First-principles data

According to r2SCAN on r2SCAN+rVV10 geometries, a surface Ge atom (bonded to 3 Ge, and to Mg of the adsorbate; 0.3 Å below the adsorbate-free surface's top heavy atom) beside intact adsorbed MgCp2 on bare Ge(100) p(2×2) surface with tilted dimers (coverage 0.78 per nm²) (remark: partly dissociated, with a bond stretched by over 18%) has a Bader charge on Ge in the ground state of -0.37 e and an atoms-in-molecules (AIM) charge on Ge with the core vacancy present and its charge counted of -0.60 e.